We ran r2SCANh on BiSbSe4 [P-1] (remark: doubtful: it includes the strain energy of another functional's geometry) and found that its excess enthalpy over a mechanical mixture of C2/m SbSe<sub>2</sub> and C2/m BiSe<sub>2</sub> is 1.060 meV atom⁻¹.